First-principles data

Compound, Space group, System, Theory, Remark, Result
ScF3(100) at its fivefold site, -, "reaction Sc(CF3COO)* + F* + CF3COOH(g) → Sc(CF3COO)2* + HF(g) at a top Sc atom (originally bonded to 5 F), 1.62 nm² cell", rev-vdW-DF2//r2SCAN+rVV10, not checked against measurements; a state may be metastable; includes a rearrangement of the surface, ΔE_rxn for the ligand-uptake step 0.04 eV
zero-bias MIM junction of FE HfO2(001) (Pca2_1) with Mo(110) on both sides, -, "8 cation planes thick, bcc Mo strained to fit the film, abrupt single-domain model, polarization counted from cubic fluorite, with 1/2 N added for each outermost cation at its top interface, polarized away from the top interface, planes counted from the interface that the polarization points away from", r2SCAN+rVV10, not checked against measurements, average Bader charge of the cations in cation plane 7 2.65 e; average Bader charge of the cations in cation plane 8 2.30 e
ZrC, Fm-3m, Sb on Zr's site, r2SCAN meta-GGA, not checked against measurements, solution energy of Sb relative to bulk Sb and bulk Zr 6.61 eV
titanium diffusion in the Ir lattice, -, -, DFT (PBEsol), the same calculation in r2SCAN missed its lab check, Em of the Ti–vacancy complex on Ir sites 2.97 eV
the reaction CuCl* → Cu* + Cl* on Al-terminated θ-CuAl2(001) precovered with 5.5 Cu per nm², -, 1.46 nm² cell, rev-vdW-DF2, "the layer has a lower arrangement that the search missed; the surface itself rearranges; the layer rearranges into a lower form than its reference; a lower path, on which other bonds change too, may exist", "Cu–Cl distance in the transition state, breaking bond 3.03 angstrom; magnitude of the imaginary frequency at the transition state in the rigid-slab approximation 60 cm^-1; q_Bader(ads) at the TS -1.34 e; ZPVE correction to the forward barrier height -0.01 eV"
"α-Al2O3(0001), chlorinated, with terminal Cl and bridging OH coverages of 5.1 and 5.1 nm⁻²", -, "reaction O-H* + AlMe3 → O-AlMe2* + CH4 (first ligand exchange), 1.37 nm² surface cell", HSE06-D3(BJ)//r2SCAN+rVV10, -, "calculated initial band gap Eg of the thin slab with its surface states 6.88 eV; position of the slab's highest filled level on the vacuum scale prior to the reaction step -9.46 eV; vacuum-referenced LUMO level of the slab prior to the reaction -2.58 eV; calculated HOMO–LUMO gap of the thin slab after reaction (including surface states, any gaseous by-product removed) 6.43 eV; highest occupied level of the slab relative to the vacuum level after the reaction and removal of any gaseous product -8.64 eV; lowest unoccupied energy level of the product slab with respect to vacuum, without any gaseous by-product -2.21 eV"
Ba3Sn2O7 member of the Ruddlesden-Popper homologous series, -, "cell and ions fully relaxed at 0 GPa, I4/mmm, Ruddlesden-Popper prototype axes ordered a ≤ b", r2SCAN+rVV10, this method missed its lab check, "soft-mode fraction of the ionic dielectric tensor component ε_ion,aa 0.39; soft-mode share of the b-axis lattice permittivity 0.39"
a single N adatom on Ta(100), -, -, transition-state theory on PBEsol with r2SCAN+rVV10's prefactor, the same calculation in r2SCAN+rVV10 missed its lab check on barriers, "rate constant k_hop(25 °C) per path, easiest direction 1.5e-14 s⁻¹; rate constant k_hop(100 °C) per path, easiest direction 3.6e-09 s⁻¹; rate constant k_hop(250 °C) per path, easiest direction 0.0049 s⁻¹; rate constant k_hop(400 °C) per path, easiest direction 12 s⁻¹"
β-Si3N4(0001) slab with 6.0 NH2 and 6.0 NH surface sites per nm², -, "reaction Ta-N-H* + AlMe3 → Ta-N-AlMe2* + CH4 (next cycle's ligand exchange; following N-H* + TaCl5 → N-TaCl4* + HCl and then N-TaCl4* + NH3 → N-TaCl3(NH2)* + HCl and then N-TaCl3(NH2)* + NH3 → N-TaCl2(NH2)2* + HCl and then N-TaCl2(NH2)2* + NH3 → N-TaCl(NH2)3* + HCl and then N-TaCl(NH2)3* + NH3 → N-Ta(NH2)4* + HCl; the grafted Ta is bonded to one NH of the surface), 1.50 nm² surface cell", transition-state theory on HSE06-D3(BJ)//r2SCAN+rVV10 with a ωB97M-V cluster correction, r2SCAN+rVV10 missed its lab check on barriers, log10 of the reaction rate per free site (s⁻¹) from the gas phase at 1 Torr and 400 °C 1.3; base-10 logarithm of the rate constant (in s⁻¹) for surmounting the barrier from an intermediate at 100 °C -4.0; base-10 logarithm of the rate constant (in s⁻¹) for surmounting the barrier from an intermediate at 200 °C -0.4; base-10 logarithm of the rate constant (in s⁻¹) for surmounting the barrier from an intermediate at 300 °C 2.0; base-10 logarithm of the rate constant (in s⁻¹) for surmounting the barrier from an intermediate at 400 °C 3.7
oxidation of the Si-Si bond in the SiH3-SiH3 cluster (a model for silicon) by Br2 in aqueous medium, -, "single-step oxidation in 1 M etchant, 3 extra water molecules treated explicitly", ωB97M-V/SMD//B3LYP-D4, this method missed its lab check, "overall free-energy barrier ΔG‡ (25 °C, largest climb from the reactants or any earlier minimum) 90.9 kJ mol⁻¹; log10 of the Eyring rate constant per bond (s⁻¹) at 25 °C and 1 M etchant -3.1; log_10 of the per-bond second-order Eyring rate constant (M⁻¹ s⁻¹) at 25 °C in the dilute limit -3.1"
gas-phase ligand exchange between WBr5 and SiH2I2 to form WBr4I and SiH2BrI, -, -, ωB97M-V//ωB97X-D3(BJ), -, Eckart tunneling coefficient of the highest-lying transition state at 100 °C 1; Eckart tunneling coefficient of the highest-lying transition state at 200 °C 1; Eckart tunneling coefficient of the highest-lying transition state at 300 °C 1; Eckart tunneling coefficient of the highest-lying transition state at 400 °C 1
Si, -, "pair made of an interstitial chromium atom and substitutional gold, charge 0, spin 3/2, about C3v symmetry, nucleus: Si with 4 Si at 2.36 to 2.42 Å and 1 Cr at 2.75 Å, 2.75 Å from the atom with the most spin, mean of 3 alike", r2SCAN on HSE06 geometries, may be spin-contaminated; sensitive to the k-mesh, atomic spin population (Voronoi partitioning) 0.043 electrons